Calculated properties

Task: estimate the r²SCAN result for the N recoil in Si₂N₂O (sinoite structure, c < b < a, PKA bonded to 3 Si, 200-atom supercell, 0 K, recoil along [-0.17 1 -0.64], 54° from the direction to a bonded neighbor, impact parameter 1.4 Å with the Si atom 1.0 Å ahead, single trajectory, PKA energy 17.2 eV) (remark: not checked against measurements).
Answer: potential energy over the perfect crystal's (at the trajectory's highest frame) 14.93 eV

Q: What does PBEsol give for the band of the Si-O stretch of OH bonded to Si (mixed with the bend of OH bonded to Si; motion of the slab's own bonds; the highest in wavenumber of 3 such; one mode per cell) at the reacting site after the step (O)2Hf(NEtMe)2* + H2O → (O)2Hf(NEtMe)(OH)* + HNEtMe (earlier: Hf(NEtMe)4 binds at O-H and loses NEtMe as HNEtMe, then the grafted group loses NEtMe as HNEtMe to another O-H) on amorphous SiO2 with 4.1 OH per nm² (1.5 nm² cell) (remark: such values missed their lab check in r2SCAN+rVV10; one small patch, and a learned potential made the glass; the product may have lower forms)?
A: The harmonic wavenumber is 1036 cm-1.

Task: estimate the r²SCAN with HSE06 band edges result for a Zn interstitial defect in normal spinel MgAl₂O₄ (remark: a lower state may be missing; a charge may not be stable; a further charge may be stable).
Answer: lowest stable charge -2 e

Q: What does PBEsol ΔSCF on r²SCAN+rVV10 geometries give for a surface O atom (bonded to 2 H and Hf; donating an H bond to O; 0.3 Å below the adsorbate-free surface's top heavy atom) beside reacted HBr (split into Br (on Hf) and H (on O)) on hydroxyl-terminated monoclinic HfO₂ (-111) (terminal OH: 2.3 nm⁻², bridging OH: 2.3 nm⁻², H₂O: 2.3 nm⁻²) (adsorbed at a surface density of 0.76 × 10¹⁴ per cm²) (remark: its lab check passed, but had no case like this; other products may be lower)?
A: The core-level O 1s binding energy (from the vacuum level of the adsorbate-free surface, calibrated to one measured line) is 538.29 eV and the core-level O 1s binding-energy shift (relative to the substrate's own line) is 3.40 eV.

Q: What does RPBE at r²SCAN's lattice give for N on O's site next to a vacancy of O in cubic Sc2O3 (Ia-3) (charge +1, C1 symmetry, local vibrational mode: the only one, mainly a stretch of Sc-N) (remark: its lab check passed, but had no case like this)?
A: The harmonic wavenumber is 752 cm-1.

Q: What does HSE06 (partly with r²SCAN force constants) + T-matrix give for Ca substituting for Ga in beta-Ga₂O₃ (q = -1 defect at the Ga(oct) position) (remark: not checked against measurements; the defect's scattering is probably a little low; a charged defect's resonance can depend on the cell's size)?
A: The lowest resonant phonon-scattering frequency (sharp or broad, from the scattering phase shifts) is 6.1 THz.

Task: estimate the r²SCAN result for a Zn atom (bonded to 4 O; 2.60 Å from the defect) at interstitial H (charge +1; as a hydroxyl; nearest metals Zn at 2.3 Å, Zn at 2.4 Å, Zn at 2.5 Å, Zn at 2.6 Å and Zn at 3.1 Å) in amorphous oxide of In and Zn in the atomic ratio 1:5 (remark: not checked against measurements; a learned potential made the glass; without the cell's charged background, about 0.2 eV higher per unit of positive charge; with the core hole its sign may differ).
Answer: initial-state Zn 1s binding-energy shift (relative to its element's mean in the defect-free film) 0.02 eV and initial-state Zn 1s binding-energy shift (relative to the same atom without the defect) 0.05 eV

Q: What does LAK on r²SCAN geometries give for In₂O₃ in the Ia-3 structure with 3.12% substitution of In by As (9.5×10²⁰ cm⁻³) (periodic neutral impurity centers of point group 1, first coordination shell of 6 O, pristine r2SCAN lattice vectors, non-SOC calculation) (remark: not checked against measurements; another form is close in energy, and other methods may prefer it; one dopant per cell can't show mixed charge states)?
A: The number of free carriers per dopant in the host's bands is 0.00.

Q: What does PBEsol on HSE06 geometries give for a complex of In substituting for Ga and Ca substituting for Ga in GaN (charge 0, spin 1/2, about C1 symmetry, nucleus: N with 3 Ga at 1.95 to 1.98 Å and 1 Ca at 2.26 Å, with the most spin)?
A: The isotropic ¹⁴N hyperfine coupling a is 13.0 MHz, the axial ¹⁴N hyperfine coupling b (A∥ = a + 2b) is 18.3 MHz, the quadrupole coupling eQVzz/h of ¹⁴N is 0.41 MHz and the net spin on the atom (in its Voronoi cell) is 0.396 electrons.

Task: estimate the r²SCAN result for interstitial P in NbAl3 (I4/mmm) (most stable site, P next to 5 Al and 3 Nb, host Al displaced off the lattice sites, P taken from P2 gas) (remark: not checked against measurements).
Answer: solution energy (without zero-point energy) 3.19 eV and solution energy (with zero-point energy) 3.24 eV

Task: estimate the HSE06 on r²SCAN geometries result for a Ga atom (bonded to 4 O; 2.47 Å from the defect) at an O vacancy holding two H (charge +2; as one H on metal and a hydroxyl; the missing O was bonded to 3 Ga; nearest metals Ga at 1.8 Å, Ga at 1.8 Å, Ga at 2.5 Å, Ga at 3.3 Å and Ga at 3.4 Å) in amorphous oxide of Ga and Zn in the atomic ratio 5:1 (remark: such values missed their lab check; a learned potential made the glass).
Answer: quadrupole coupling C_Q of ⁷¹Ga -21.4 MHz

Task: estimate the ωB97M-V/C-PCM//B3LYP-D4 with no outer waters result for the aqueous complexation of [Y(C₆H₄O₂)(H₂O)₇]⁺ by C₆H₄O₂²⁻ yielding [Y(C₆H₄O₂)₂(H₂O)₄]⁻ + 3 H₂O (ligand, in any protonation state: catecholate) (remark: the same calculation in ωB97M-V/SMD missed its lab check).
Answer: log10 of the binding constant at 25 °C 30.5

Q: What does LAK on r²SCAN geometries give for a Zn atom (bonded to 4 O; 2.33 Å from the defect) at interstitial H (charge +1; as a hydroxyl; nearest metals Zn at 2.3 Å, Zn at 2.5 Å, Zn at 2.5 Å, Zn at 2.5 Å and In at 2.6 Å) in amorphous oxide of In and Zn in the atomic ratio 1:3 (remark: such values missed their lab check; a learned potential made the glass)?
A: The quadrupole coupling C_Q of ⁶⁷Zn is 19.2 MHz.

Task: estimate the HSE06 result for the nitrogen-vacancy–chlorine complex near the interface of Al₂O₃-capped Al₀.₂₅Ga₀.₇₅N(0001) (Ga-face Al₀.₂₅Ga₀.₇₅N(0001)/Al₂O₃, interface no. 1, 1.5 Å on the Al₀.₂₅Ga₀.₇₅N side) (remark: one site in one model; a metastable level; this method missed its lab check).
Answer: transition level above valence band of Al0.25Ga0.75N (+2/+1) 3.49 eV and transition level above valence band of Al0.25Ga0.75N (+1/0) 3.30 eV

Q: What does r²SCAN give for Hf substituting for Ru in amorphous Ru₇₂B₂₈ (mean value over the sites sampled) (remark: this method missed its lab check; a learned potential made the glass; some hops differ from the host atom's; only 1 site gave a value; sites were chosen for an easy hop of the host's atom)?
A: The activation energy of the vacancy hop relative to Ru's own (barrier difference less binding) is -1.49 eV.

Q: What does PBEsol ΔSCF on HSE06 geometries give for a Si atom (bonded to 2 O at 1.64 to 1.66 Å, 1 C at 1.97 Å and 1 Si at 2.48 Å; 1.4 Å from the defect's centre; 1.6 Å into the amorphous SiO2 from the interface) at an O vacancy (charge 0; 2.6 Å into the amorphous SiO2 from the interface) in a stack of SiO2 on 4H-SiC(1-100) (remark: atoms' shifts narrowly missed their lab check; one small model of the interface; the frozen core made Si's shifts 12% too large in test molecules)?
A: The core-level Si 2p binding-energy shift (relative to the same atom without the defect) is -0.43 eV, the initial-state part of the Si 2p shift (relative to the same atom without the defect) is 0.01 eV and the final-state (screening) part of the Si 2p shift (relative to the same atom without the defect) is -0.44 eV.

Task: estimate the HSE06 result for Se on O's site in bixbyite In2O3 (Ia-3) (net spin 0 μB at charge +4 and 1 μB at charge +3) (remark: it has rearranged away from the named sites; one charge is never the lowest (negative U); from an extrapolated curve; such values missed their lab check).
Answer: relaxation energy (charge +3, from the geometry of charge +4) 1.69 eV and Huang Rhys factor (charge +3, from the geometry of charge +4) 72

Task: estimate the optB88-vdW on rev-vdW-DF2 geometries result for an ordered monolayer of the phosphonic acid C4H11O3P (R-PO(OH)2 → RPO3* + H2, R = butyl) on bare Au(111) (4.58 molecules per nm², 1 per cell) (remark: this kind of calculation missed its lab check; such changes were mostly too negative; noisy by about 0.05 eV; without the herringbone reconstruction).
Answer: change in work function on coating 0.02 eV

Q: What does r²SCAN give for an In atom (bonded to 6 O; 3.62 Å from the defect) at an O vacancy with one H 2.8 Å away (charge -1; as H on metal; the missing O was bonded to 3 In and 1 Ga; the metals nearest to the vacant site are Ga at 1.4 Å, In at 2.0 Å, In at 2.5 Å, In at 3.6 Å and Ga at 3.9 Å) in In-Ga-Zn oxide (amorphous, 3:1:1 metal atomic ratio) (remark: not checked against measurements; a learned potential made the glass; metals trap two of the electrons, and in HSE06 such forms are almost never as stable as charge +1; without the cell's charged background, about 0.2 eV higher per unit of positive charge; with the core hole its sign may differ)?
A: The initial-state In 1s binding-energy shift (relative to its element's mean in the defect-free film) is -0.02 eV and the initial-state In 1s binding-energy shift (relative to the same atom without the defect) is 0.24 eV.

Task: estimate the rev-vdW-DF2 result for AlCl₄(a) → AlCl₃(a) + Cl(a) on RuAl(110)-Al/Ru (remark: this method puts whole depositions too far uphill).
Answer: reaction energy (each species adsorbed separately) -0.57 eV

Q: What does RPBE//r²SCAN+rVV10 give for the etch step (*Ge)SiBr3 + H(g) → *Ge• + SiHBr3(g) (H• breaking the last Si-Ge back bond, from the Si side) on Ge(111) with one H bonded to every outermost Ge atom (A = 1.25 nm² per surface cell) (remark: not checked against measurements)?
A: The reaction energy (from the separated reactants to the separated products) is -1.81 eV, the reaction energy (from the separated reactants to the adsorbed products, before desorption) is -1.57 eV and the desorption energy of the gaseous product is -0.24 eV.

Q: What does r²SCAN + harmonic transition-state theory give for a regular O atom near the interface of SiO2 on Si0.75Ge0.25(001) strained to Si (0.3 Å into the Si0.75Ge0.25 from interface 1, total charge +1, reaction: H in a bond of the channel → H on the interface's O) (remark: one path at one site in one model; only H's modes are counted; no tunnelling; not checked against measurements)?
A: The kinetic isotope effect on the forward rate, hydrogen over deuterium (at 125 °C) is 2.7, the kinetic isotope effect on the forward rate, hydrogen over deuterium (at 400 °C) is 1.9, the kinetic isotope effect on the reverse rate, hydrogen over deuterium (at 125 °C) is 5.6 and the kinetic isotope effect on the reverse rate, hydrogen over deuterium (at 400 °C) is 2.8.

Task: estimate the binary-encounter-Bethe (BEB) theory on Hartree-Fock orbitals with an ωB97M-V threshold result for gaseous TaCl4(NSi2H6) (name: tetrachloro(disilylamido)tantalum) (remark: not checked against measurements).
Answer: total electron-impact ionization cross section at 12 eV 0.190 Å² and total electron-impact ionization cross section at 15 eV 2.27 Å²

Task: estimate the HSE06 result for Cd on C's site in C (Fd-3m) (charge 0, spin 1, about C3v symmetry, nucleus: Cd with 12 C at 1.89 to 2.57 Å, part of the defect, 1.92 Å from the atom with the most spin) (remark: the isotropic part lacks core polarization).
Answer: isotropic ¹¹¹Cd hyperfine coupling a 385 MHz and axial ¹¹¹Cd hyperfine coupling b (A∥ = a + 2b) 82.9 MHz